r2SCAN ΔSCF on r2SCAN+rVV10 geometries run on (-111)-oriented monoclinic ZrO2 after surface hydroxylation (4.5 × 10¹⁴ OH/cm² in bridging sites), surface Zr atom (bonded to 6 O, and to F of the adsorbate; 1.6 Å below the adsorbate-free surface's top heavy atom; one of 2 alike) beside intact adsorbed HfF4, coverage 0.75 per nm² (remark: its lab check passed, but had no case like this; a bond of the surface opens; less sure for a transition metal in a compound) finished: Zr 3d5/2 binding energy shift relative to the substrate peak = 0.09 eV, Zr 3d5/2 initial-state shift vs. the substrate line = -0.05 eV, screening component of the substrate-referenced zirconium 3d5/2 binding-energy shift = 0.14 eV
r2SCAN ΔSCF on r2SCAN+rVV10 geometries run on α-cristobalite SiO2(101) with 4.9 single silanols per nm², Zr atom (in a molecule with no bond to the surface; bonded to 4 N) of intact adsorbed Zr(NMe2)4, coverage 0.61 per nm² (remark: not checked against measurements; at best metastable, as a reacted form is lower; less sure for a transition metal in a compound) finished: Zr 3d5/2 binding energy shift referenced to Zr bonded to 4 N in gas-phase tetrakis(dimethylamido)zirconium = 0.80 eV, initial-state part of the Zr 3d5/2 shift (relative to Zr bonded to 4 N in gaseous Zr(NMe2)4) = 1.36 eV, final-state (screening) part of the Zr 3d5/2 shift (relative to Zr bonded to 4 N in gaseous Zr(NMe2)4) = -0.56 eV